DFT results

When neutral Zn on the Mn site (ZnMn) in cubic intermetallic MnZn [Pm$\bar{3}$m, no. 221] (calculated in a cell of 32 atoms) is calculated with PBEsol, the DOS near E$_{F}$ (about ±0.4 eV) is 0.603 states/eV per atom, the spin polarization ratio near the Fermi energy is -33.03 %, the net μ$_{spin}$ per cell is 41.98 μ_B and the largest atomic spin magnetic moment is 3.015 μ_B.
When an Al dopant on a Co site (AlCo) (4-fold site) in linnaeite (tricobalt tetrasulfide) (Al doping level: 8.33%) is calculated with LDA, the DOS near E$_{F}$ (about ±0.4 eV) is 0.584 states/eV per atom.
We ran PBE on an O dopant on a N site (ON) (site 4 of 4) in monoclinic Ta$_{3}$Nb$_{3}$C$_{2}$N$_{4}$ [Pm, no. 6] (O doping level: 25%) and found that its DOS near E$_{F}$ (about ±0.4 eV) is 0.139 states/eV per atom.
When a Pd dopant on a Ni site (PdNi) in orthorhombic NiAl$_{3}$ (nickel trialuminide) [Cmmm, no. 65] (Pd doping level: 12.5%) is calculated with PBE, the DOS near E$_{F}$ (about ±0.4 eV) is 0.428 states/eV per atom.